Computed values

When orthorhombic SrV3O9 in C222_1 is calculated with DFT (r2SCAN), the N_V (300 K) is 2.5e+20 per cm³, the energy offset ΔE to the next same-spin valence band is 0.00 eV and the magnitude of the VBM offset between spin channels is 0.08 eV. We ran DFT (r2SCAN) on tetragonal La10Ge4N3 in I4/mmm and found that its nearest-neighbour La–N distance is 2.49 angstrom and its nearest-neighbour La–Ge distance is 3.11 angstrom. We ran r²SCAN+U on monoclinic K3BiNi2O6 in C2/m and found that its energy offset ΔE to the next same-spin valence band is 0.01 eV. We ran hybrid DFT (HSE06) on orthorhombic BiAs3 in Pmm2 and found that its computed VBM–CBM gap is 0.00 eV.